DFT results

At the PBEsol+SOC level, alpha-Ti (#194) shows a DOS near EF (about ±0.2 eV) of 1.057 states/eV per atom and an average vF of 2.760 10⁵ m/s.

At the PBE level, Hf₃Zn (#25) (on the lattice of Ti3Zn) shows a DOS near EF (about ±0.2 eV) of 0.742 states/eV per atom and an average vF of 2.766 10⁵ m/s.

Experimentally, Fe0.6Ni0.4 (alloy, Fm-3m) has an ordered moment of 2.44 μB (polycrystal, for Fe, 298 K, disordered, neutron scattering). According to PBE, Fe₃Ni₂ (#12) has a DOS near EF (about ±0.2 eV) of 1.045 states/eV per atom, a spin polarisation near the Fermi level of -61.47 % and a maximum atom-resolved spin moment of 2.627 μ_B.

According to PBEsol, InGaAsSb (#156) has a DOS near EF (about ±0.2 eV) of 0.123 states/eV per atom.

According to r2SCAN, A15 Ti₃Hg has a DOS near EF (about ±0.2 eV) of 0.754 states/eV per atom.

According to MS2, purple gold (AuAl₂) has a DOS near EF (about ±0.2 eV) of 0.297 states/eV per atom and an average vF of 11.18 10⁵ m/s.

According to PBEsol, Ir3Co7 (P3m1) (at 10 GPa) (remark: doubtful: the cell isn't fully relaxed) has a DOS near EF (about ±0.2 eV) of 1.081 states/eV per atom, a spin polarisation near the Fermi level of -15.12 % and a maximum atom-resolved spin moment of 1.721 μ_B.

At the PBEsol level, C15 HfV₂ (#227) shows a DOS near EF (about ±0.2 eV) of 2.192 states/eV per atom.

According to LDA, Hg (P6/mmm) (-0.8% uniaxial strain along [0001]) (remark: doubtful) has a DOS near EF (about ±0.2 eV) of 0.163 states/eV per atom.

According to PBEsol, KLaRu₂O₆ (#123) (+2.4% shear strain between [110] and [001]) has a DOS near EF (about ±0.2 eV) of 0.684 states/eV per atom, a spin polarisation near the Fermi level of 7.25 %, an energy relative to the unstrained structure of 1.506 meV atom⁻¹ and a τ_shear of 1.686 GPa.

At the PBE level, GeNiSi (#216) (on the lattice of PtNiSi) shows a DOS near EF (about ±0.2 eV) of 0.344 states/eV per atom, an average vF of 7.733 10⁵ m/s and a maximum atom-resolved spin moment of 0.000 μ_B.

According to r2SCAN, TiPdSi2 (Pmc21) has a DOS near EF (about ±0.2 eV) of 0.376 states/eV per atom.